Task: estimate the DFT (r2SCAN) result for HfMn4As2 (001) in P4_2/mnm, tetragonal (9.4 Å slab) (remark: doubtful).
Answer: work function 4.25 eV

Q: What does SevenNet-l3i5 (machine-learned potential) give for Ti2N2O (010) in Cmc2_1, orthorhombic (12.0 Å slab)?
A: The γ_surf is 1.09 J m-2.

Q: What does HSE03 give for a neutral vacant Te site (next to 4 Zn) in HgZn3STe3 in Amm2, orthorhombic (32 atoms per supercell)?
A: The calculated largest energy gap near the Fermi level is 0.744 eV and the calculated energy of the lowest unoccupied state relative to the highest occupied state is 0.744 eV.

Task: estimate the vdW-DF-C09 result for Ga4AlN2P3 in Cm, monoclinic.
Answer: average DOS within approximately ±0.4 eV of the Fermi level 0.062 states/eV per atom

Q: What does DFT (r2SCAN) give for the (10-10) surface of IrAl2 in P-62m (6.1 Å film)?
A: The γ_surf is 1.95 J m-2.

Task: estimate the DFT-PBEsol result for a neutral vacant Mo site (8-fold site) in Nb5Mo4Cu in P4/mmm, tetragonal (40-atom supercell, elemental reference states).
Answer: E_f 3.06 eV

Q: What does r2SCAN+SOC give for Nb2W2Mo3 (100) in C2/m, monoclinic (9.9 Å slab) (remark: doubtful: it includes the strain energy of another functional's geometry)?
A: The γ_surf is 3.29 J m-2.

Task: estimate the DFT-PBEsol result for a (101) film of Nb2Cu (thickness ~8 Å, Ni replacing the outermost Cu atoms).
Answer: mean NN distance 2.529 Å, vertical height h between the lowest and highest atoms 6.024 Å and shortest interatomic distance between a substituted site and the remainder of the film 2.456 Å

Task: estimate the DFT (LDA) result for a (100) film of CaAl2Te4 (slab thickness of about 12 Å, indexed in the ordered cell, Te atoms nearest the surface replaced with Se).
Answer: ionization potential 5.85 eV

Task: estimate the r2SCAN+D3(BJ)-ATM result for Ti5Nb in Amm2.
Answer: average DOS within approximately ±0.2 eV of the Fermi level 1.188 states/eV per atom

Task: estimate the DFT (r2SCAN) result for HfTa3C2As2 (11-20) in P3m1, trigonal (8.3 Å slab).
Answer: γ_surf 2.44 J m-2

Task: estimate the DFT (r2SCAN) result for a neutral vacant O site (site 2 of 2) in AgSbO3 (silver antimonate) in C2/m, monoclinic (30-atom supercell, elemental reference states).
Answer: E_f 3.35 eV

Q: What does MGGAC give for a (110) film of Ba2MgAu (about 8 Å thick (on the ordered crystal's own axes), with Ag for the outermost Au)?
A: The work function is 2.35 eV.

Task: estimate the DFT-PBEsol result for FeNi4Al (100) in C2/m, monoclinic (15.2 Å slab).
Answer: magnetization M 0.61 μ_B/atom

Q: What does hybrid DFT (HSE06) give for Ca substituting for Rb in CsRb2MgBr5 in Immm (1 in 8) (remark: doubtful)?
A: The cell spin magnetic moment is 0.250 Bohr magnetons and the maximum spin magnetic moment on a single atom is 0.029 Bohr magnetons.

Task: estimate the r2SCAN+SOC result for a neutral vacant Se site in CuGaSnSe4 in I-4, tetragonal (35-atom supercell, elemental reference states) (remark: doubtful: it includes the strain energy of another functional's geometry).
Answer: E_f 1.86 eV

Task: estimate the DFT (LDA) result for a (010) film of SiS2 (silicon disulfide) (approximately 12 Å thick).
Answer: calculated energy band gap 2.54 eV

Q: What does SOGGA give for La4YGa5 (101) in P4/mmm, tetragonal (14.4 Å slab) (remark: doubtful: it includes the strain energy of another functional's geometry)?
A: The γ_surf is 1.30 J m-2.

Task: estimate the PBEsol+D3(BJ) result for Ga5PAs2Sb2 (010) in Cm, monoclinic (4.1 Å slab) (remark: doubtful: it includes the strain energy of another functional's geometry).
Answer: γ_surf 0.79 J m-2

Q: What does DFT-PBEsol give for a Fe substitutional on Si in BeAg2SiTe4 in I-4, tetragonal (sublattice concentration 1/4)?
A: The substitutional energy is 1.09 eV.

Task: estimate the vdW-DF-cx result for Sc5ZrP6 (010) in C2/m, monoclinic (5.6 Å slab).
Answer: work function 3.69 eV

Task: estimate the DFT (r2SCAN) result for Y2RuCo (110) in Fm-3m, cubic (11.8 Å slab) (remark: doubtful: the reference from which the result counts may be unsound).
Answer: γ_surf 1.24 J m-2

Task: estimate the SevenNet-0+D3(BJ) (machine-learned potential) result for a Zr substitutional on Bi in Bi2Al4O9 in Pbam, orthorhombic (sublattice concentration 1/4).
Answer: substitutional energy -3.83 eV

Q: What does DFT-PBEsol give for a Pb substitutional on Sb (site 2 of 2) in a sheet of InSbSe (sublattice concentration 1/12)?
A: The cell spin magnetic moment is 1 Bohr magnetons and the maximum spin magnetic moment on a single atom is 0.106 Bohr magnetons.

Task: estimate the HSE06+D3(BJ) result for a Si substitutional on Ga (site 1 of 6) in ordered GaTe0.5S0.5 in Cm, monoclinic (sublattice concentration 1/18).
Answer: calculated largest energy gap near the Fermi level 1.520 eV and calculated energy of the lowest unoccupied state relative to the highest occupied state 0.000 eV

Q: What does HISS give for a neutral Tl antisite on the I site in a sheet of AcTlI (24 atoms per supercell)?
A: The ionization potential is 4.05 eV.

Task: estimate the DFT (r2SCAN) result for a Cd substitutional on Ag in Ag2HgGeSe3Te in Cm, monoclinic (sublattice concentration 1/8).
Answer: lattice parameter a 8.681 Å, lattice constant b 8.632 Å, unit cell dimension c 7.353 Å, avg. dopant–NN distance (4 neighbors) 2.710 Å and volume change per atom 1.045 %

Q: What does rVV10 give for a neutral Se-on-Pt antisite (site 3 of 5) in Pt5Se9Te in P3m1 (60-atom cell, from the pure elements)?
A: The E_f is 1.53 eV.

Q: What does DFT-PBEsol give for an Ir substitutional on Zn in Ti2ZnN MAX phase (sublattice concentration 1/8)?
A: The average DOS within approximately ±0.4 eV of the Fermi level is 0.592 states/eV per atom.

Q: What does MACE-MPA-0 (machine-learned potential) give for HfZr3N4O2 in Amm2?
A: The v_t (polycrystal) is 2.317 km/s and the Debye temperature from elastic constants is 298.0 K.

Task: estimate the DFT (r2SCAN) result for Ag3Sb in P6_3/mmc, hexagonal (remark: doubtful: the k-mesh, or the interpolation on it, may be too coarse).
Answer: mean NN distance 2.960 Å, lattice parameter a 6.073 Å and unit cell dimension c 4.861 Å

Q: What does hybrid DFT (HSE06) give for Fe3B in Pnma?
A: The average DOS within approximately ±0.4 eV of the Fermi level is 0.248 states/eV per atom, the electron spin polarization in an energy window around E_F is -23.90 % and the maximum spin magnetic moment on a single atom is 2.923 Bohr magnetons.